Task: estimate the r2SCAN+rVV10 result for K3Cu3As2 (space group R-3m).
Answer: magnetization M 0.00 μB per atom

Task: estimate the rev-vdW-DF2 result for TaWTe4 (space group Pmn21).
Answer: magnetization M 0.00 μB per atom